Calculated properties

Sc6Si2SbSe3 [C2/m] by r2SCAN → mean Bader basin volume V_Bader of Sc 11.6 Å³, mean Bader basin volume V_Bader of Si 30.8 Å³, mean Bader basin volume V_Bader of Sb 35.0 Å³, mean Bader basin volume V_Bader of Se 30.5 Å³
CsNiScS3 [P2_1/m] by r2SCAN+rVV10 → enthalpy of formation -1.48 eV atom⁻¹